Simulation summary

Calculations on MoZrSnSe6 (space group P312) with r²SCAN+rVV10 yield a formation energy from the elements of -0.7 eV/atom.